First-principles data

| Crystal | Space group | Case | Functional | Remark | Result |
|---|---|---|---|---|---|
| amorphous In-Zn oxide (In:Zn = 5:1) | - | O atom (bonded to 4 In; 3.85 Å from the defect) at an O vacancy (charge 0; the missing O was bonded to 2 In and 2 Zn; nearest metals In at 1.6 Å, Zn at 1.9 Å, In at 2.2 Å, Zn at 2.7 Å and In at 3.8 Å) | HSE06 on r²SCAN geometries | such values missed their lab check; a learned potential made the glass; it may ionize in a larger cell | quadrupole coupling C_Q of ¹⁷O 2.36 MHz |
| monoclinic InGaZnO4 (IGZO) | P2/m | Ga-site Sn paired with a F interstitial, cation-ordered structure, total magnetic moment 1 μB for q = +1 and 0 μB for q = 0 | hybrid DFT (HSE06) | - | mass-weighted displacement ΔQ between the charge states (+1/0) 5.10 amu^½ Å; largest displacement of an atom between the charge states (+1/0) 0.61 Å |
| MgO (magnesia) | - | Mg-site vanadium, charge +2, spin 1/2, about D4h symmetry, nucleus: V with 6 O at 1.90 to 1.99 Å, part of the defect and with the most spin | PBEsol on HSE06 geometries | - | net spin on the atom (in its Voronoi cell) 0.929 electrons |
| non-crystalline Ga-Zn oxide of metal composition Ga:Zn = 5:1 | - | Zn atom (bonded to 4 O; 3.37 Å from the defect) at interstitial H (charge -1; as H on metal; nearest metals Ga at 1.6 Å, Zn at 2.0 Å, Ga at 3.1 Å, Zn at 3.1 Å and Zn at 3.2 Å) | DFT (r2SCAN) | such values missed their lab check; a learned potential made the glass; usually not the lowest form at this charge; includes a lasting rearrangement of the glass | quadrupole coupling C_Q of ⁶⁷Zn 12.1 MHz; field-gradient asymmetry η 0.70 |
| amorphous phase of In-Ga-Zn-O with 10:1:1 cation stoichiometry | - | O atom (bonded to 2 In and 1 Ga; 3.22 Å from the defect) at an O vacancy with one H 2.5 Å away (charge -1; as H on metal; the missing O was bonded to 3 In and 1 Ga; the metals nearest to the vacant site are Ga at 1.6 Å, In at 2.1 Å, In at 2.2 Å, In at 2.4 Å and In at 3.6 Å) | HSE06 on r²SCAN geometries | such values missed their lab check; a learned potential made the glass; the structure isn't a minimum in HSE06; metals trap two of the electrons, and in HSE06 such forms are almost never as stable as charge +1 | quadrupole coupling C_Q of ¹⁷O 5.21 MHz |
| a single In adatom at a close-packed step of Ni(100) | - | - | r²SCAN+rVV10 | this method missed its lab check on metal adatoms | adsorption energy at the step's foot, from the free atom (negative if bound) -4.088 eV |
| formation of Si(CH2)(CH3)3 and H2 from Si(CH3)4 and a free H atom via gas-phase abstraction | - | - | ωB97X-D3(BJ) | - | activation entropy at 298 K and 1 bar (from separated reactants, doublet path) -74.6 J/(mol K); zero-point contribution to the activation enthalpy (from separated reactants, doublet path) -5.9 kJ/mol |
| slab model of the orthorhombic Pca21 Hf0.5Zr0.5O2 (111) surface (free-standing, 6 cation layers) | - | polar axis c, Hf and Zr in alternate planes, with 1 × (OH⁻ added on the positive face and H⁺ added on the negative face), doped with 2 La for Hf and 1 O vacancy per 45 Å² cell, dopants in the outermost cation layer at the polarization's positive face | PBEsol on r²SCAN+rVV10 geometries | the same calculation in r2SCAN+rVV10 missed its lab check; the doped film is only metastable with the dopants in the middle | segregation energy from the film's middle (negative if favorable) -1.263 eV per La |
| Ru(0001) slab with H adatoms in threefold fcc sites at full monolayer coverage | - | surface Ru atom (bonded to H and 12 Ru; 2.1 Å below the adsorbate-free surface's top heavy atom; one of 3 alike) beside intact adsorbed SiH3(NEt2), adsorption density 0.99 nm⁻² | PBEsol ΔSCF on r²SCAN+rVV10 geometries | its lab check passed, but had no case like this | core-level Ru 3d5/2 binding energy (from the Fermi level, calibrated to one measured line) 280.04 eV; core-level Ru 3d5/2 binding-energy shift (relative to the substrate's own line) 0.05 eV |
| H monomer on Nb(100) | - | - | RPBE | not checked against measurements | adsorption energy from the free atom (negative if bound) -2.866 eV |
| the reaction SiH2Cl2* → SiH2Cl* + Cl* on Si-terminated PtSi(011) (axes b < a < c) precovered with 5.1 F per nm² | - | 1.58 nm² cell | rev-vdW-DF2 | this method missed its lab check on clean surfaces' barriers; the surface itself rearranges; the layer rearranges into a higher form than its reference, and a lower one may exist | reverse activation barrier from the separately adsorbed products 0.85 eV |
| freestanding ZrO2 membrane with (001) faces and 6 cation layers, derived from the monoclinic P21/c polymorph | - | 2×1 lateral cell (54 Å²), no adsorbates, 1 substitutional Zn at Zr sites and 1 V_O, dopants in the subsurface cation layer | r²SCAN+rVV10 | not checked against measurements | mean effective coordination number of Zn 4.2; mean bond length of Zn 1.984 Å; mean Bader charge of Zn 1.33 e; shortest distance from Zn to O vacancy 2.98 Å; mean change in the bond vectors far from the dopants 0.03 Å |